Computed values

Within HSE06 on r2SCAN geometries, a Zn atom (bonded to 4 O at 1.87 to 2.19 Å) (the lower in coupling of 2 such) in InGaZnO4 in the amorphous state (quenched sample no. 2, free of defects) (remark: such values missed their lab check; a learned potential made the glass) is found to have a C_Q (e²qQ/h) of ⁶⁷Zn of -32.7 MHz.

Within harmonic transition-state theory on optB88-vdW//rev-vdW-DF2, bond scission in adsorbed N2H4 to give 2 NH2* on Mo(321) (remark: the same calculation in rev-vdW-DF2 missed its lab check on barriers) is found to have a base-10 logarithm of the forward reaction rate constant in s⁻¹ at 200 °C of 12.9, a base-10 logarithm of the forward reaction rate constant in s⁻¹ at 300 °C of 13.0, a base-10 logarithm of the forward reaction rate constant in s⁻¹ at 400 °C of 13.1, a log10 of the reverse rate constant in s⁻¹ at 300 °C, per site at unit coverages of -18.7 and a log₁₀ of the surface reaction probability per collision from the gas phase at 300 °C of 0.0.

the aqueous equilibrium [Ni(H2O)6]²⁺ + C2H4O7P2⁴⁻ ⇌ [Ni(C2H4O7P2)(H2O)4]²⁻ + 2 H2O (ligand, in any protonation state: 1-hydroxyethane-1,1-diphosphonate) was studied in ωB97M-V/SMD//B3LYP-D4 with no outer waters (remark: this method missed its lab check; the method's mean absolute error on like measurements is 8.1 log units), where its log10 of the association constant at 25 °C equals 29.6 and its standard Gibbs free energy of reaction at 25 °C equals -168.8 kJ/mol.

The reaction SiH2CH3* → SiH* + CH4(g) (elimination from an adsorbed fragment; the group's CH3 leaves with one of its own H atoms) at the two atoms of one dimer (Si-SiH2CH3 and Si-H) on H/Si(001)-(2×1), H-covered everywhere but the reaction site (2.36 nm² simulation cell) was studied in HSE06-D3(BJ)//r2SCAN+rVV10 (remark: not checked against measurements), where its E_a equals 2.80 eV and its E_a,rev (from adsorbed products) equals 1.19 eV.

The band of the antisymmetric N-C stretch of CH3 bonded to N (mixed with the rock of CH3 bonded to N; one mode per cell) at the reacting site after the step N-H* + HfCp(NMe2)3 → N-Hf(C5H5)(NMe2)2* + HNMe2 on (0001)-oriented β-Si3N4 with 6.0 NH2 and 6.0 NH surface species per nm² (slab model with a cell area of 1.5 nm²) was studied in r2SCAN+rVV10 (remark: the product may have lower forms), where its average length of the bonds undergoing the stretching vibration equals 1.449 Å, its longitudinal interatomic force constant (Cartesian IFC) of the bond equals 20.2 eV/Å² and its participation of the named motion in the band equals 54 %.

the gas-phase dissociative ionization e⁻ + SiHF2 → SiF2⁺ + H + 2 e⁻ was studied in CCSD(T)//ωB97X-D3(BJ) (remark: not checked against measurements), where its reaction threshold energy from thermochemistry at 0 K equals 12.50 eV.

Within transition-state theory on rev-vdW-DF2//r2SCAN+rVV10, tetrakis(ethylmethylamido)hafnium adsorbed on a full inhibitor layer of 3-hexyne (bound by hexyne → C6H9* + ½ H2; 2.7 per nm²), less one molecule per cell, on clean (111) surface of copper (1.48 nm² periodic slab model) (remark: not checked against measurements; with estimated vibrations) is found to have an Arrhenius E_des for intact molecular desorption at 250 °C of 0.80 eV, a decadic logarithm of the molecular desorption rate constant in s⁻¹ at 150 °C of 10.9 and a decadic logarithm of the molecular desorption rate constant in s⁻¹ at 250 °C of 12.8.

Within RPBE + transition-state theory with r2SCAN vibrations, Os-Al divacancy in Os2Al3 (space group I4/mmm, #139) (remark: the same calculation in r2SCAN missed its lab check on diffusion in compounds; a lower path may exist; uses lower magnetic states in which it wasn't relaxed; an unusually small prefactor, for which the harmonic approximation is untested) is found to have a log₁₀ of the defect's own diffusivity parallel to c (cm²/s, not multiplied by defect concentration) at 300 °C of -33.8.

Within LDA, anatase TiO2 with 1 Sr for Ti and 2 Ta for Ti in 8 formula units (lowest arrangement found, stress-free, space group P1, the ideal anatase cell's axes a ≤ b, single domain at 0 K and fixed strain) (remark: the same calculation in r2SCAN+rVV10 missed its lab check; the cell is polar, so this may be a frozen ferroelectric's response) is found to have a min. principal dielectric constant (static) of 22.3, an intermediate principal value of the static permittivity tensor of 34.1 and a largest principal component of the total (electronic + ionic) static dielectric tensor of 48.8.

Within r²SCAN, Si at the coincidence interface of Mo(110) with Ru(0001) (substituting on the most open Mo site, one solute atom per 1.05 nm², matched at 15:16 surface cells, rotated by 24.7°, Ru strained by 3% and 0.9%) (remark: not checked against measurements; an idealized interface, with no sites tried inside the Ru) is found to have an energy of the segregated solute minus that of the solute on a substitutional site in bulk Mo of -0.53 eV.

the reaction Al(N(CH3)2)2(CH3)* → Al(N(CH3)2)(CH3)* + N(CH3)2* on Al-terminated Al3Ti(110) was studied in RPBE//rev-vdW-DF2, where its forward barrier E_a,fwd, referenced to the adsorbed reactant equals 0.79 eV and its transition-state energy referenced to the vapour-phase reactant equals -0.31 eV.

Within r2SCAN+rVV10, t-ZrO2:Ga (P42/nmc) with 12.5% Ga on the cation sublattice and 3.12% charge-compensating V_O on the O sublattice (on a (111) polar-phase template at -2% epitaxial strain, in its own energetically favored orientation, one Zr28Ga4O62 quasirandom configuration) (remark: the tetragonal cell is distorted, and is tetragonal only on average) is found to have a mean BEC of Ga of 3.27 e, a mean BEC of Zr of 5.33 e and a mean BEC of O of -2.62 e.

An O atom (bonded to 1 In, 1 Ga and 1 Zn; 3.91 Å from the defect) at an O vacancy holding one H (charge +1; as H on metal; the missing O was bonded to 2 In and 2 Ga; nearest metals Ga at 1.8 Å, Ga at 2.1 Å, In at 2.5 Å, In at 2.5 Å and Zn at 3.2 Å) in amorphous phase of In-Ga-Zn-O with 4:2:3 cation stoichiometry was studied in r²SCAN (remark: such values missed their lab check; a learned potential made the glass), where its ¹⁷O quadrupolar coupling constant C_Q equals 5.78 MHz and its η (EFG) equals 0.49.

Within CCSD(T)//ωB97X-D3(BJ), the Ge(SiH3) + H⁻ channel of DEA to gaseous GeH(SiH3) (remark: not checked against measurements) is found to have a reaction threshold energy from thermochemistry at 0 K of 2.18 eV.

Within ωB97M-V//ωB97X-D3(BJ), gaseous SiF3(dmae) (name: (2-dimethylaminoethoxy)trifluorosilane) is found to have an energy change of the cation on relaxation from the neutral geometry (with rearrangement) of -2.36 eV.

cyclo[CH(SiH)CHCHCHCH] adsorbed on Sc/Si-terminated ScSi(010) (axes c < a < b) was studied in rev-vdW-DF2 (remark: the program warned about an electronic state), where its longest C–C bond in the adsorbed species equals 1.49 Å.

Within r²SCAN, an Ru atom dissolved interstitially in amorphous La2Si2O7 (q = -1, average of the lowest-energy sites of the cells) (remark: a learned potential made the glass) is found to have a net atomic charge of Ru from Bader analysis of 0.03 e and a net magnetic moment (spin) of 1 Bohr magnetons.

an isolated pair of neutral Zr and Sn atoms (lowest electronic state found, relative to the separate atoms) was studied in scalar-relativistic MP2 (remark: not checked against measurements), where its interaction energy ΔE_int at 0.4 Å equals 5517.4 eV, its interaction energy ΔE_int at 0.5 Å equals 2894.8 eV, its interaction energy ΔE_int at 0.6 Å equals 1674.9 eV, its interaction energy ΔE_int at 0.7 Å equals 993.6 eV, its interaction energy ΔE_int at 0.8 Å equals 590.4 eV and its interaction energy ΔE_int at 0.9 Å equals 363.6 eV.

Within rev-vdW-DF2, *CH2CH + *O → *CH2C + *OH on Rh(211) (remark: this method missed its lab check) is found to have a reaction barrier referenced to the separately adsorbed reactants of 0.86 eV.

An In atom (bonded to 4 O and 1 H; to 5 O without the defect; 1.92 Å from the defect) at interstitial H (charge -1; as H on metal; nearest metals In at 1.9 Å, In at 1.9 Å, In at 2.8 Å, In at 3.0 Å and In at 3.3 Å) in amorphous oxide of In and Ga in the atomic ratio 2:1 was studied in r²SCAN (remark: not checked against measurements; a learned potential made the glass; usually not the lowest form at this charge; includes a lasting rearrangement of the glass; without the cell's charged background, about 0.2 eV higher per unit of positive charge; with the core hole its sign may differ), where its initial-state contribution to the In 1s binding energy shift from the average over In atoms in the defect-free film equals 0.40 eV and its initial-state contribution to the In 1s binding energy shift, referenced to the same atom with no defect present equals 0.06 eV.

Within DD-RSH-CAM, Si on F's site in alpha-AlF3 (space group R-3c) (remark: the host's gap may be too wide) is found to have a transition level ε(+1/0) measured from the VBM of 10.45 eV, a transition level ε(+1/0) measured down from the CBM of 5.07 eV, a transition level ε(0/-1) measured from the VBM of 11.65 eV and a transition level ε(0/-1) measured down from the CBM of 3.87 eV.

F on C's site in 3C-SiC (space group F-43m) (in its lowest form at each charge) was studied in HSE (remark: not checked against measurements), where its ΔE_form at ε_vol = -1.5% (hydrostatic), q = +1, E_F at VBM equals 92 meV, its ΔE_form at ε_vol = +1.5% (hydrostatic), q = +1, E_F at VBM equals -94 meV, its change in defect formation energy at -2% biaxial strain in the (001) plane, most favorable orientation, charge state +1, Fermi level at the VBM equals -176 meV, its change in defect formation energy at +2% biaxial strain in the (001) plane, most favorable orientation, charge state +1, Fermi level at the VBM equals -196 meV, its strain-induced shift in formation energy for the lowest-energy defect orientation, uniaxial stress along [110], -1% strain, q = +1, E_F = E_VBM equals -45 meV and its strain-induced shift in formation energy for the lowest-energy defect orientation, uniaxial stress along [110], +1% strain, q = +1, E_F = E_VBM equals -55 meV.

Interstitial O in alpha-quartz SiO2 (space group P3221) (charge +1, spin 1/2, about C1 symmetry, nucleus: Si with 4 O at 1.60 to 1.63 Å, 4.03 Å from the atom with the most spin) was studied in PBEsol on HSE06 geometries (remark: the isotropic part lacks core polarization), where its ²⁹Si isotropic hyperfine coupling constant equals 0.81 MHz and its axial component b of the ²⁹Si hyperfine tensor (A∥ = a + 2b) equals -0.19 MHz.

Within PBE0-D3(BJ), gaseous Ti(NMe2)4(OH2) is found to have a shortest Ti-N distance, centre to ligand of 1.882 Å, a longest center-to-ligand Ti-N distance of 1.936 Å, a central-atom-to-ligand Ti-O distance of 3.674 Å, an intrinsic atomic orbital (IAO) charge of the central Ti atom of 1.32 e and a q_Bader(Ti), central atom of 2.12 e.

A C atom (bonded to 2 F and C, and to Al of the surface) of intact adsorbed hexafluorobutadiene on Al2O3(0001) (α phase, clean surface) (surface coverage 0.73 nm⁻²) was studied in PBEsol ΔSCF on r2SCAN+rVV10 geometries (remark: not checked against measurements), where its C 1s XPS chemical shift referenced to the C atom bonded to C and 2 F in the free C4F6 molecule equals -2.94 eV.

Within r²SCAN, N on O's site in amorphous In-Zn oxide (In:Zn = 2:1) (charge -1, as a nitride ion, with N bonded to Zn at 2.03 Å, In at 2.13 Å, In at 2.14 Å, In at 2.19 Å) (remark: a learned potential made the glass) is found to have an ω_max of the defect (harmonic, host fixed) of 574 cm^-1 and a Bader charge q_Bader of that N of -1.51 e.

gaseous Sn(CH2SiMe3)Cl3⁺ (doublet, cation of: trichloro(trimethylsilylmethyl)tin) was studied in ωB97X-D3(BJ) (remark: the ion is at best metastable), where its Hirshfeld charge of the tin atom equals 0.59 e, its Hirshfeld charge on the trimethylsilylmethyl ligand equals 0.76 e, its minimum Hirshfeld atomic charge q(Cl) equals -0.12 e, its most positive Hirshfeld charge on a single Cl atom equals -0.10 e, its Hirshfeld spin on Sn equals 0.02 and its Hirshfeld spin population on the trimethylsilylmethyl ligand equals 0.96.

Pt adatom on a freestanding 1T-phase HfS2 monolayer was studied in HSE (remark: such sites, shapes and spins missed their lab check), where its elevation of the platinum atom above the sheet's outer plane of atoms with charge -2 equals 0.44 Å and its q_Bader(Pt), charge state -2 equals -0.36 e.

Within rev-vdW-DF2, one In dopant at a first-layer W lattice site of the W(100) slab (remark: this method missed its lab check on pure metals) is found to have an In-on-W defect formation energy E_f (chemical potentials: gas-phase InH3 − 3/2 H2 for In, elemental solid for W) of -3.61 eV and an energy of segregation from the corresponding site 4.6 Å deep to this site (negative if favorable) of -3.76 eV.

Within RPBE ΔSCF on r2SCAN+rVV10 geometries, a C atom (bonded to 3 H and C) of intact adsorbed Pt(MeCp)Me3 on bare, unpassivated NiSi(010) (space group No. 62, Pnma setting, b shortest) (surface coverage 0.89 nm⁻²) (remark: not checked against measurements; the thin slab distorts; the surface is metastable, as it has a lower form; partly dissociated, with a bond stretched by over 18%; at best metastable, as a reacted form is lower; a charge-transfer final state, so the main line may lie higher) is found to have a core-level C 1s binding-energy shift (relative to C bonded to 3 H and C in gaseous Pt(MeCp)Me3, after adding the adsorbate-free surface's work function) of -0.92 eV.

Within r2SCAN+rVV10, w-Al0.67Sc0.33N with 6.25% Ge and 2.08% compensating vacancies on the cation sublattice (zero external stress, random alloy modelled by one Al28Sc16Ge3N48 SQS, no domain walls) (remark: not checked against measurements) is found to have a piezoelectric constant e33 of 2.52 C/m², a piezoelectric constant e31 of -0.57 C/m², a piezoelectric constant e15 of -0.25 C/m² and an e31,f piezoelectric coefficient of a substrate-clamped film of -2.10 C/m².

Within PBE0-D3(BJ) on r2SCAN+rVV10 geometries, the reaction Si-C + NH3 → Si-NH2 + H-C of one molecule with one Si-C bond in amorphous SiBCN with 8% H (modelled as Si28B24N54C8H10) (mean over 3 typical bonds) (remark: barely checked against measurements; the glass is a bond-switching model; this glass's gap and easiest reactions may be those of defects; probably about 0.2 eV too low, to judge by coupled cluster on molecules; many such bonds gave no path; at some sites the attacked bond doesn't fully break; the search may have missed a lower form; at some sites a higher saddle may lie on the way; at some sites the H passes by way of another atom) is found to have a saddle-point energy (isolated molecule + pristine glass taken as zero) of 4.91 eV.